Calculated properties

When a Cl substitutional on S in cubic CdS (space group F-43m) (chemical potentials referenced to the elemental phases) is calculated with hybrid DFT (HSE06) (remark: not checked against measurements), the midgap formation energy is -0.78 eV, the favoured charge state with the Fermi energy at the middle of the band gap is 1 e and the E_form at the VBM (q = +1) is -1.83 eV.
When Fe at an interstitial site in alpha-Al2O3 (chemical potentials referenced to the elemental phases) is calculated with r²SCAN with HSE06 band edges (remark: a lower state may be missing; not checked against measurements), the midgap formation energy is 5.49 eV and the favoured charge state with the Fermi energy at the middle of the band gap is 2 e.
We ran r²SCAN+rVV10 with HSE06 band edges on a P substitutional on Te in α-As2Te3 (4i Wyckoff site, 3 As neighbours, mean distance 2.80 Å, chemical potentials set to the elemental phases) (remark: not checked against measurements) and found that its midgap formation energy is 0.68 eV and its favoured charge state with the Fermi energy at the middle of the band gap is -1 e.
When As on N's site in h-BN (space group P63/mmc) (with the pure elements as reservoirs) is calculated with r²SCAN+rVV10 with HSE06 band edges (remark: not converged with the cell's size; not checked against measurements), the midgap formation energy is 6.77 eV and the favoured charge state with the Fermi energy at the middle of the band gap is 0.00 e.
When a Sn substitutional on As in cubic BAs (space group F-43m) (chemical potentials referenced to the elemental phases) is calculated with r²SCAN with HSE06 band edges (remark: not checked against measurements), the midgap formation energy is 2.05 eV and the favoured charge state with the Fermi energy at the middle of the band gap is -1 e.
When a Hf substitutional on W in 2H-WSe2 (chemical potentials referenced to the elemental phases) is calculated with r²SCAN+rVV10 with HSE06 band edges (remark: not checked against measurements), the midgap formation energy is -1.56 eV and the favoured charge state with the Fermi energy at the middle of the band gap is -1 e.
We ran hybrid DFT (HSE06) on a La substitutional on Ti in rhombohedral BaTiO3 (space group R3m) (chemical potentials referenced to the elemental phases) (remark: a hybrid suits this metal reservoir poorly; not checked against measurements) and found that its midgap formation energy is 2.35 eV, its favoured charge state with the Fermi energy at the middle of the band gap is -1 e, its E_form at the VBM (q = 0) is 3.92 eV and its E_form at the VBM (q = -1) is 4.50 eV.
We ran hybrid DFT (HSE06) on a Se substitutional on C in 3C-SiC (chemical potentials referenced to the elemental phases) (remark: not checked against measurements) and found that its midgap formation energy is 2.37 eV, its favoured charge state with the Fermi energy at the middle of the band gap is 2 e, its E_form at the VBM (q = +2) is 0.14 eV, its E_form at the VBM (q = +1) is 2.04 eV and its E_form at the VBM (q = 0) is 4.23 eV.
We ran r²SCAN with HSE06 band edges on a Br substitutional on N in monoclinic ordered In0.125Al0.875N (space group Cm) (ordered compound, not a random alloy, Wyckoff site 2a, 4 × Al at d_avg = 1.94 Å, Δμ_i = 0 for every element i (relative to the pure element)) (remark: a lower state may be missing; not converged with the cell's size; not checked against measurements) and found that its midgap formation energy is 3.15 eV and its favoured charge state with the Fermi energy at the middle of the band gap is 2 e.
We ran r²SCAN with HSE06 band edges on an Ag substitutional on Ga in CuAu-ordered Ga0.5Al0.5As (space group P-4m2) (ordered alloy, chemical potentials referenced to the elemental phases) (remark: not checked against measurements) and found that its midgap formation energy is 2.33 eV and its favoured charge state with the Fermi energy at the middle of the band gap is -2 e.
We ran hybrid DFT (HSE06) on N at an interstitial site in zinc-blende GaAs (chemical potentials referenced to the elemental phases) (remark: a lower state may be missing; not checked against measurements) and found that its midgap formation energy is 3.23 eV, its favoured charge state with the Fermi energy at the middle of the band gap is 0.00 e, its E_form at the VBM (q = +1) is 3.13 eV, its E_form at the VBM (q = 0) is 3.23 eV and its E_form at the VBM (q = -1) is 4.06 eV.
We ran r²SCAN with HSE06 band edges on a C substitutional on Al in yttrium aluminum garnet (Y3Al5O12) (Wyckoff position 24d, 4 O neighbors, mean distance 1.77 Å, chemical potentials referenced to the elemental phases (Δμ_i = 0)) (remark: not checked against measurements) and found that its midgap formation energy is 6.46 eV and its favoured charge state with the Fermi energy at the middle of the band gap is 1 e.
When Sc on Mg's site in rutile MgF2 (space group P42/mnm) (with the pure elements as reservoirs) is calculated with r²SCAN with HSE06 band edges (remark: not checked against measurements), the midgap formation energy is -1.80 eV and the favoured charge state with the Fermi energy at the middle of the band gap is 1 e.
We ran r²SCAN with HSE06 band edges on a Pb substitutional on Al in wurtzite AlN (chemical potentials referenced to the elemental phases) (remark: not checked against measurements) and found that its midgap formation energy is 6.59 eV and its favoured charge state with the Fermi energy at the middle of the band gap is 1 e.
When a Na substitutional on Zr in triclinic ordered Hf0.5Zr0.5O2 (space group P-1) (ordered alloy, chemical potentials referenced to the elemental phases) is calculated with hybrid DFT (HSE06) (remark: a hybrid suits this metal reservoir poorly; not checked against measurements), the midgap formation energy is 7.91 eV, the favoured charge state with the Fermi energy at the middle of the band gap is -3 e, the E_form at the VBM (q = +1) is 10.58 eV, the E_form at the VBM (q = 0) is 11.31 eV, the E_form at the VBM (q = -1) is 12.83 eV and the E_form at the VBM (q = -3) is 16.09 eV.
We ran r²SCAN with HSE06 band edges on Ta on Si's site in diamond cubic Si (space group Fd-3m) (with the pure elements as reservoirs) (remark: not checked against measurements) and found that its midgap formation energy is 3.47 eV and its favoured charge state with the Fermi energy at the middle of the band gap is 0.00 e.
We ran rev-vdW-DF2 with HSE06 band edges on a Cd substitutional on Si in tetragonal ordered Ge0.25Si0.75 (space group P-4m2) (ordered alloy, 2g site coordinated by 2 Si and 2 Ge (mean distance 2.38 Å), elemental reservoirs) (remark: not checked against measurements) and found that its midgap formation energy is 2.19 eV and its favoured charge state with the Fermi energy at the middle of the band gap is -1 e.
When interstitial Mg in ZrO2 (space group Pca21) (with the pure elements as reservoirs) is calculated with rev-vdW-DF2 with HSE06 band edges (remark: a lower state may be missing; not checked against measurements), the midgap formation energy is 0.41 eV and the favoured charge state with the Fermi energy at the middle of the band gap is 2 e.
When Mn on Ti's site in anatase TiO2 (space group I41/amd) (with the pure elements as reservoirs) is calculated with hybrid DFT (HSE06) (remark: a hybrid suits this metal reservoir poorly; not checked against measurements), the midgap formation energy is 4.66 eV, the favoured charge state with the Fermi energy at the middle of the band gap is 0.00 e, the E_form at the VBM (q = +3) is 3.02 eV, the E_form at the VBM (q = +2) is 3.44 eV, the E_form at the VBM (q = +1) is 3.93 eV and the E_form at the VBM (q = 0) is 4.66 eV.
We ran r²SCAN+rVV10 with HSE06 band edges on a Cr substitutional on Mo in molybdenite (MoS2) (space group P63/mmc) (chemical potentials referenced to the elemental phases) (remark: not checked against measurements) and found that its midgap formation energy is 1.16 eV and its favoured charge state with the Fermi energy at the middle of the band gap is 0.00 e.
We ran r²SCAN+rVV10 with HSE06 band edges on a Zn substitutional on In in zinc-blende InAs (chemical potentials referenced to the elemental phases) (remark: not checked against measurements) and found that its midgap formation energy is 0.71 eV and its favoured charge state with the Fermi energy at the middle of the band gap is -1 e.
We ran r²SCAN with HSE06 band edges on Sb on Si's site in Si2CN4 (space group Aea2) (with the pure elements as reservoirs) (remark: not converged with the cell's size; not checked against measurements) and found that its midgap formation energy is 4.84 eV and its favoured charge state with the Fermi energy at the middle of the band gap is -1 e.
When a Ge substitutional on Li in ferroelectric LiTaO3 (space group R3c) (chemical potentials referenced to the elemental phases) is calculated with hybrid DFT (HSE06) (remark: not checked against measurements), the midgap formation energy is 0.94 eV, the favoured charge state with the Fermi energy at the middle of the band gap is 3 e, the E_form at the VBM (q = +3) is -7.29 eV and the E_form at the VBM (q = +1) is 0.75 eV.
When a Mg substitutional on Zn in zinc-blende ZnSe (chemical potentials referenced to the elemental phases) is calculated with hybrid DFT (HSE06) (remark: not checked against measurements), the midgap formation energy is -0.93 eV, the favoured charge state with the Fermi energy at the middle of the band gap is 0.00 e and the E_form at the VBM (q = 0) is -0.93 eV.
We ran r²SCAN with HSE06 band edges on a Sn substitutional on In in rhombohedral ZnInGaO4 (space group R3m) (chemical potentials referenced to the elemental phases) (remark: not checked against measurements) and found that its midgap formation energy is -0.90 eV and its favoured charge state with the Fermi energy at the middle of the band gap is 1 e.
We ran hybrid DFT (HSE06) on a Bi substitutional on Ga in wurtzite GaN (space group P63mc) (chemical potentials referenced to the elemental phases) (remark: not checked against measurements) and found that its midgap formation energy is 4.88 eV, its favoured charge state with the Fermi energy at the middle of the band gap is 1 e, its E_form at the VBM (q = +2) is 1.89 eV, its E_form at the VBM (q = +1) is 3.27 eV and its E_form at the VBM (q = 0) is 5.29 eV.
We ran rev-vdW-DF2 with HSE06 band edges on a Cr substitutional on Si in alpha-Si3N4 (space group P31c) (6c Wyckoff site, 4 N neighbors at an average of 1.74 Å, chemical potentials referenced to the elemental phases (Δμ_i = 0)) (remark: not checked against measurements) and found that its midgap formation energy is 2.71 eV and its favoured charge state with the Fermi energy at the middle of the band gap is 0.00 e.
We ran r²SCAN with HSE06 band edges on P on Al's site in GaAl7N8 (space group Cm) (an ordered alloy, on the 4b site with 4 N neighbours at a mean 1.89 Å, with the pure elements as reservoirs) (remark: not checked against measurements) and found that its midgap formation energy is 3.23 eV and its favoured charge state with the Fermi energy at the middle of the band gap is 2 e.
When Zn at an interstitial site in monoclinic Al7BN8 (space group Cm) (ordered alloy, chemical potentials referenced to the elemental phases) is calculated with rev-vdW-DF2 with HSE06 band edges (remark: a lower state may be missing; not checked against measurements), the midgap formation energy is 3.81 eV and the favoured charge state with the Fermi energy at the middle of the band gap is 2 e.
When H on Te's site in trigonal Te (space group P3121) (with the pure elements as reservoirs) is calculated with hybrid DFT (HSE06) (remark: an unsure finite-size correction; not checked against measurements), the midgap formation energy is 0.81 eV, the favoured charge state with the Fermi energy at the middle of the band gap is -1 e, the E_form at the VBM (q = +1) is 0.88 eV and the E_form at the VBM (q = -1) is 1.17 eV.
We ran hybrid DFT (HSE06) on a Si substitutional on Ga in α-Ga2O3 (chemical potentials referenced to the elemental phases) (remark: not checked against measurements) and found that its midgap formation energy is -2.59 eV, its favoured charge state with the Fermi energy at the middle of the band gap is 1 e and its E_form at the VBM (q = +1) is -4.91 eV.
When P on In's site in zinc-blende InSb (space group F-43m) (with the pure elements as reservoirs) is calculated with rev-vdW-DF2 with HSE06 band edges (remark: an unsure finite-size correction; a lower state may be missing; not checked against measurements), the midgap formation energy is 1.48 eV and the favoured charge state with the Fermi energy at the middle of the band gap is 1 e.